GaInO4Zn (No. 10), pair made of zinc-site aluminum and a zinc monovacancy, cation-ordered supercell, global-minimum configuration found per charge state by DD-r2SCAN (remark: not checked against measurements) → minimum principal component of the elastic dipole tensor, charge state -1, Fermi level at the valence band maximum (positive for expansion) -10.3 eV, intermediate principal component of the defect elastic dipole in charge state -1, Fermi energy at the valence-band maximum, positive for a defect that expands the host -6.5 eV, maximum eigenvalue of the elastic dipole tensor Pij for q = -1 and EF = E_VBM (positive = expansive) -5.6 eV
Fe diffusion in bulk fcc Cu by DFT (PBEsol) (remark: the same calculation in r2SCAN missed its lab check) → energy of Fe in the substitutional position above its ground-state configuration there 0.00 eV, energy of the Fe–vacancy complex on Cu sites above the most stable Fe configuration there 1.24 eV
gaseous TiF2(OH)⁺, singlet, cation of: difluoro(hydroxo)titanium by ωB97X-D3(BJ) → Ti Hirshfeld charge 1.22 e, per-atom F Hirshfeld charge -0.13 e, OH group charge (Hirshfeld) 0.04 e
diamond C(111):H surface (one H per top-layer C), band of the umbrella of CH3 bonded to Si (mixed with the bend of CH bonded to three C; 2 modes per cell) at the reacting site after the step C-H* + SiMe3(NMe2) → C-SiMe3* + HNMe2, 0.9 nm² supercell by DFT (PBEsol) (remark: not checked against measurements; the product may have lower forms) → infrared intensity I⊥ (per cell, field perpendicular to the surface plane) 4.6 km/mol
zinc-blende BP, phosphorus monovacancy (V_P), net charge +1 e by DFT (PBEsol) (remark: from a small supercell, whose images affect the defect strongly; a lower structure may have been missed; this charge state may not be the stable one) → distance from the vacancy site to its 4 nearest B neighbors 2.10 Å
clean molybdenum (110) surface, Mo(CO)6 adsorbed on a full inhibitor layer of 2,2,6,6-tetramethyl-3,5-heptanedione (enol) (bound by Hthd → C11H19O2* + ½ H2; 1.3 per nm²), less one molecule per cell,, 1.54 nm² surface unit cell by rev-vdW-DF2//r2SCAN+rVV10 (remark: not checked against measurements; the adsorbed molecule has taken so much charge that it has all but reacted) → adsorption energy for molecular (undissociated) adsorption, negative if favourable -4.74 eV
aqueous-phase reaction of OH⁻ with SiH2F-SiH3 (Si cluster model) that breaks the Si-Si bond, associative attack at 1 molar etchant, with 3 more water molecules included explicitly by LC-ωPBE-D3(BJ)/SMD//B3LYP-D4 (remark: this method missed its lab check; the change with temperature is unreliable; rough, as its top isn't a saddle) → log10 k (Eyring, per bond, k in s⁻¹, 80 °C, 1 M etchant) 5.6
gaseous GeF2Br2, name: dibromodifluorogermane by binary-encounter-Bethe (BEB) theory on Hartree-Fock orbitals with an ωB97M-V threshold (remark: not checked against measurements) → maximum total ionisation cross section by electron impact 11.0 Å², incident electron energy at maximum ionization cross section 78 eV
otherwise H-covered Si(001)-2×1, with one Sn atom just under the site, reaction SiHCl3(g) → SiHCl2* + Cl* (dissociative adsorption) at the two atoms of one dimer (bare Si and bare Si), 2.36 nm² cell by transition-state theory on r2SCAN+rVV10 (remark: this method missed its lab check on barriers) → log10 of the rate constant in s⁻¹ from the adsorbed state at 800 °C 10.9, log10 of the rate constant in s⁻¹ from the adsorbed state at 1000 °C 11.0
clean Si(001)-2×1, with its top layer of Sb, reaction N (adatom) + Sb (top layer) → N (top layer) + Sb (adatom) (an adatom's exchange into the top layer), 2.36 nm² cell by HSE06-D3(BJ)//r2SCAN+rVV10 (remark: not checked against measurements) → ΔE_rxn -2.20 eV
gaseous GaBr3, name: gallium tribromide by ωB97M-V without VV10//ωB97X-D3(BJ) (remark: not checked against measurements) → mean electronic polarisability at zero frequency 13.8 Å^3
gaseous SnMe3(Me-amd), Me-amd: N,N'-dimethylacetamidinato by PBE0-D3(BJ) → r_min(Sn–C), centre to ligand 2.138 Å, longest Sn–C coordination distance at the Sn center 2.166 Å, r_min(Sn–N), centre to ligand 2.102 Å, longest Sn–N coordination distance at the Sn center 2.619 Å, IAO atomic charge at the Sn center 1.29 e, net atomic charge of the central tin atom by Bader partitioning 1.80 e
gas-phase dissociation IrMe3 → IrMe2 + CH3 by PBE0-D3(BJ)//ωB97X-D3(BJ) (remark: not checked against measurements) → bond dissociation energy at 0 K 2.66 eV
Si(111), with one CH3 on each top Si atom, etch step (*Si)3Si(CH3) + HF(g) → (*Si)3SiF + CH4(g) (HF replacing CH3), 1.15 nm² cell by transition-state theory on rev-vdW-DF2//r2SCAN+rVV10 (remark: r2SCAN+rVV10 missed its lab check on barriers) → log10 of the reaction rate per free site in s⁻¹ from the gas phase at 1 Torr and 25 °C -25.3, log10 of the reaction rate per free site in s⁻¹ from the gas phase at 1 Torr and 250 °C -13.1, log10 of the reaction rate per free site in s⁻¹ from the gas phase at 1 Torr and 600 °C -6.6, log10 of the rate constant in s⁻¹ for reaction from the adsorbed state at 25 °C -18.2
(110)-stacked superlattice of perovskite-structured SrTiO3 and BaTiO3, 1 and 3 cation planes in turn, stress-free, space group Pm, pseudocubic axes a ≤ b by PBEsol on r2SCAN+rVV10 geometries (remark: this method missed its lab check) → ε∞ along a 5.99, bb component of the electronic dielectric tensor 5.99, electronic (ion-clamped) permittivity along c 6.09
oxygen atom at a regular site near the amorphous Al2O3/amorphous InGa3Zn2O8 interface, 0.7 Å into the amorphous Al2O3 from interface 1, total charge +1, reaction: O-H → H on another O, sought towards the channel's middle by hybrid DFT (HSE06) (remark: one path at one site in one model; not checked against measurements) → Ea,rev 1.61 eV